Computed values

crystal  symmetry  case  expt.  method  remark  result
trigonal Hf2TiCN2  P3m1  point defect Ge_C, 1 out of 4  -  DFT-r2SCAN  -  cell parameter a 3.239 Å; lattice parameter c 7.776 Å; doped-site bond distance d_avg, averaged over the 6 nearest neighbours 2.431 Å; change in average atomic volume 5.204 %
rhombohedral ordered CdSe0.5Te0.5  R3m  point defect As_Te, 1 out of 7  -  DFT-PBEsol  -  cell parameter a 4.388 Å; lattice parameter c 21.81 Å; doped-site bond distance d_avg, averaged over the 4 nearest neighbours 2.562 Å; change in average atomic volume -1.805 %
Ti3V2Si3  P63/mcm  -  -  DFT-r2SCAN  -  cell parameter a 7.314 Å; lattice parameter c 4.925 Å; theoretical density 4.800 g/cc; mean nearest-neighbour (NN) spacing 2.529 Å; average distance between V and its 8 nearest neighbours 2.530 Å
tetragonal InGa2As3  I-4m2  -  -  DFT-PBE  -  cell parameter a 4.173 Å; lattice parameter c 17.74 Å; theoretical density 5.150 g/cc; mean nearest-neighbour (NN) spacing 2.536 Å; minimum distance between any two atoms 2.514 Å
CoFe  R-3m  -  -  DFT-PBE  -  cell parameter a 2.534 Å; lattice parameter c 12.23 Å
tetragonal Cd3STe2  I-4m2  -  -  DFT-PBE  -  cell parameter a 4.541 Å; lattice parameter c 19.04 Å; theoretical density 5.282 g/cc; mean nearest-neighbour (NN) spacing 2.739 Å; minimum distance between any two atoms 2.634 Å
rhombohedral BiSbSeTe2  R3m  point defect Ge_Sb, x_Ge = 25%  -  PBE+D3(BJ)  -  cell parameter a 4.200 Å; lattice parameter c 29.60 Å; doped-site bond distance d_avg, averaged over the 6 nearest neighbours 2.983 Å; change in average atomic volume -1.709 %
orthorhombic SnGe2SiO8  Cmm2  point defect Ga_Ge (site 2 of 2), x_Ga = 12.5%  -  DFT-PBEsol  -  cell parameter a 6.262 Å; b-axis length 6.351 Å; lattice parameter c 5.867 Å; doped-site bond distance d_avg, averaged over the 6 nearest neighbours 1.974 Å; change in average atomic volume 0.543 %
GeSi3  C2  -  -  DFT-PBE  -  cell parameter a 9.521 Å; b-axis length 6.748 Å; lattice parameter c 6.742 Å; theoretical density 3.394 g/cc; mean nearest-neighbour (NN) spacing 2.370 Å; β (conventional cell) 134.9 deg
anti-bixbyite triberyllium diphosphide  -  point defect Al_Be, 1 out of 24  -  DFT-r2SCAN  -  cell parameter a 10.25 Å; doped-site bond distance d_avg, averaged over the 4 nearest neighbours 2.326 Å; change in average atomic volume 1.756 %
spinel trisilicon tetranitride  -  point defect C_N, x_C = 3.12%  -  DFT-PBEsol  -  cell parameter a 7.762 Å; doped-site bond distance d_avg, averaged over the 4 nearest neighbours 1.891 Å; change in average atomic volume 0.602 %
L12 Pt3Ga  Pm-3m  -  a = 3.893 Å (L1_2)  DFT-PBE  -  cell parameter a 3.941 Å; theoretical density 17.76 g/cc; mean nearest-neighbour (NN) spacing 2.787 Å; average distance between Pt and its 12 nearest neighbours 2.787 Å
cuprite (red copper oxide)  -  point defect Mn_Cu, 1 out of 32  -  DFT-PBE  -  cell parameter a 4.309 Å; doped-site bond distance d_avg, averaged over the 2 nearest neighbours 1.901 Å; change in average atomic volume 0.622 %
tetragonal ordered Hf0.5Zr0.5C  P4/mmm  -  -  DFT-PBE  -  cell parameter a 3.309 Å; lattice parameter c 4.679 Å; theoretical density 9.519 g/cc; mean nearest-neighbour (NN) spacing 2.339 Å; minimum distance between any two atoms 2.339 Å
In6P5As  C222  Ge substituting for P (site 1 of 3), 20% Ge  -  DFT-PBEsol  -  cell parameter a 5.871 Å; b-axis length 18.07 Å; lattice parameter c 5.927 Å; doped-site bond distance d_avg, averaged over the 4 nearest neighbours 2.597 Å; change in average atomic volume 1.946 %
TiO2  P6222  -  TiO2 (rutile, P42/mnm): density = 4.24 g/cm³  DFT-r2SCAN  -  cell parameter a 5.710 Å; lattice parameter c 6.274 Å; theoretical density 2.245 g/cc; mean nearest-neighbour (NN) spacing 1.808 Å; minimum distance between any two atoms 1.808 Å
tetragonal ordered Sr0.5Ca0.5  P4/mmm  -  -  DFT-r2SCAN  -  cell parameter a 4.115 Å; lattice parameter c 5.873 Å
wurtzite Si0.5Ge0.5  P6_3mc  point defect Sb_Ge, 1 out of 18  -  DFT-PBE  -  cell parameter a 3.978 Å; lattice parameter c 6.530 Å; doped-site bond distance d_avg, averaged over the 4 nearest neighbours 2.604 Å; change in average atomic volume 1.384 %
β-disilver selenide  -  point defect Te_Se, 1 out of 8  -  DFT-PBEsol  -  cell parameter a 4.489 Å; b-axis length 6.948 Å; lattice parameter c 7.483 Å; doped-site bond distance d_avg, averaged over the 6 nearest neighbours 2.799 Å; change in average atomic volume 2.071 %
wolframite-type manganese(II) molybdate  -  point defect Ga_Mn, 1 out of 4  -  DFT-PBEsol  not the ground state  cell parameter a 4.622 Å; b-axis length 5.615 Å; lattice parameter c 4.941 Å; doped-site bond distance d_avg, averaged over the 6 nearest neighbours 2.009 Å; change in average atomic volume -1.711 %
cubic Laves phase ZrMn2  -  -  -  DFT-PBEsol  -  cell parameter a 6.926 Å
trigonal C5Si  P3m1  point defect Al_C (site 5 of 5), +0.75% (0001) biaxial strain ({111} of the parent cubic lattice), 1 out of 45 replaced  -  DFT-PBEsol  -  cell parameter a 2.735 Å; lattice parameter c 6.849 Å; doped-site bond distance d_avg, averaged over the 3 nearest neighbours 1.878 Å; change in average atomic volume 1.562 %
tetragonal HfNbO4  P-4m2  point defect Si_Hf, 1 out of 4  -  DFT-PBE  -  cell parameter a 3.526 Å; lattice parameter c 5.177 Å; doped-site bond distance d_avg, averaged over the 4 nearest neighbours 1.695 Å; change in average atomic volume -2.306 %
tetragonal zinc aluminate (ZnAl2O4)  I4_1/amd  point defect Sn_Al, 1 out of 8  -  DFT-PBE  -  cell parameter a 5.891 Å; lattice parameter c 8.314 Å; doped-site bond distance d_avg, averaged over the 6 nearest neighbours 2.174 Å; change in average atomic volume 5.474 %
Nb3Sb  P42/mmc  Pb substituting for Sb, under -2.4% of biaxial strain in the (001) plane, 12.5% Pb  -  DFT (LDA)  -  cell parameter a 5.078 Å; lattice parameter c 5.318 Å; doped-site bond distance d_avg, averaged over the 12 nearest neighbours 2.908 Å; change in average atomic volume 0.525 %
LaBiI6  -  two-dimensional crystal  -  DFT-PBE  -  cell parameter a 7.993 Å; vertical distance between the top and bottom atoms 3.631 Å
ZrHf3O8  Cmmm  -  -  DFT-r2SCAN  -  cell parameter a 6.849 Å; b-axis length 6.856 Å; lattice parameter c 6.459 Å; theoretical density 8.264 g/cc; mean nearest-neighbour (NN) spacing 2.090 Å; minimum distance between any two atoms 2.087 Å
hexagonal TaSSe  P6_3mc  -  -  PBE+D3(BJ)  -  cell parameter a 3.362 Å; lattice parameter c 12.05 Å
tetragonal cadmium monosulfide (CdS)  I4/mmm  point defect In_Cd, +3% biaxial strain in the (001) plane, 1/16 doping  -  DFT-PBEsol  -  cell parameter a 3.937 Å; lattice parameter c 5.300 Å; doped-site bond distance d_avg, averaged over the 6 nearest neighbours 2.691 Å; change in average atomic volume 0.192 %
Ga5PAs4  Cm  Sb substituting for As (site 3 of 4), 1 in 12  -  DFT-PBEsol  -  cell parameter a 6.917 Å; b-axis length 3.995 Å; lattice parameter c 16.45 Å; doped-site bond distance d_avg, averaged over the 4 nearest neighbours 2.583 Å; change in average atomic volume 1.694 %
hexagonal TiMoS2Se2  P-6m2  point defect N_S, 1 out of 8  -  PBE+D3(BJ)  -  cell parameter a 3.281 Å; lattice parameter c 11.94 Å; doped-site bond distance d_avg, averaged over the 3 nearest neighbours 1.961 Å; change in average atomic volume -1.639 %
trigonal ordered LiBr0.5I0.5  P3m1  -  -  DFT-PBEsol  -  cell parameter a 4.343 Å; lattice parameter c 6.961 Å